{"compound": "orthorhombic CsSnF3", "space_group": "Pnma", "system": "neutral vacant F site (Va_F) (site 2 of 3), supercell size: 40 atoms, reference: pure elements", "method": "r2SCAN meta-GGA", "formation energy [eV]": 5.1}
{"compound": "trigonal ScPbIO6", "space_group": "P312", "system": "neutral I interstitial (I_i), supercell size: 27 atoms, reference: pure elements", "method": "SevenNet-l3i5 (machine-learned potential)", "formation energy [eV]": 3.2}
{"compound": "tetragonal Cs3Au2I", "space_group": "P4/mmm", "system": "neutral vacant Au site (Va_Au), supercell size: 24 atoms, reference: pure elements", "method": "GGA-PBEsol", "formation energy [eV]": 0.3}
{"compound": "cubic V2MoCr", "space_group": "Fm-3m", "system": "neutral antisite vanadium on the Mo sublattice, supercell size: 32 atoms, reference: pure elements", "method": "GGA-PBEsol", "formation energy [eV]": 0.2}
{"compound": "tetragonal ordered Zr0.875Ti0.125N", "space_group": "P4/mmm", "system": "neutral H interstitial defect (H_i), supercell size: 32 atoms, reference: pure elements", "method": "HSE06 hybrid DFT", "remark": "doubtful: it includes the strain energy of another functional's geometry", "formation energy [eV]": 1.4}
{"compound": "AlSbSe4", "space_group": "C2/m", "system": "neutral Sb-on-Se antisite (next to 1 Al and 2 Sb), 36-atom cell, from the pure elements", "method": "MACE-MPA-0 (machine-learned potential)", "remark": "doubtful: it includes the strain energy of another functional's geometry", "formation energy [eV]": -0.5}
{"compound": "monoclinic ordered Hf0.5Zr0.5SSe", "space_group": "P2/m", "system": "neutral vacant Hf site (Va_Hf) (next to 2 S and 4 Se), supercell size: 24 atoms, reference: pure elements", "method": "MS-PBEl", "remark": "doubtful: it includes the strain energy of another functional's geometry", "formation energy [eV]": 6.6}
{"compound": "orthorhombic Ni5Si2", "space_group": "Cccm", "system": "neutral vacant Ni site (Va_Ni) (12-fold site), 28-atom simulation cell, Si-rich chemical potentials", "method": "DFT-LDA", "remark": "doubtful: it includes the strain energy of another functional's geometry", "formation energy [eV]": 0.8}
{"compound": "tetragonal Ca4Pd2N", "space_group": "I4/mmm", "system": "neutral N interstitial (N_i), supercell size: 35 atoms, reference: pure elements", "method": "r2SCAN meta-GGA", "formation energy [eV]": -0.3}
{"compound": "tetragonal Ca2CoPt3Si4", "space_group": "P-4m2", "system": "neutral antisite Co on the Si sublattice (Co_Si) (site 2 of 3), supercell size: 30 atoms, reference: pure elements", "method": "HSE06 hybrid DFT", "remark": "doubtful: it includes the strain energy of another functional's geometry", "formation energy [eV]": 0.6}
{"compound": "monoclinic ZnMoO4", "space_group": "C2/m", "system": "neutral vacant Zn site (Va_Zn) (site 2 of 2), supercell size: 24 atoms, reference: pure elements", "method": "PET-MAD-S 1.6 (machine-learned potential)", "formation energy [eV]": 5.7}
{"compound": "tetragonal MnPt5P", "space_group": "P4/mmm", "system": "neutral P interstitial (P_i), supercell size: 28 atoms, reference: pure elements", "method": "HSE06 hybrid DFT", "remark": "doubtful: it includes the strain energy of another functional's geometry", "formation energy [eV]": 2.1}